With PBEsol, we obtain for In diffusion in bulk bcc Mo (remark: the same calculation in r2SCAN missed its lab check) a migration barrier of the pair of substitutional In and a vacancy on Mo sites of 1.52 eV.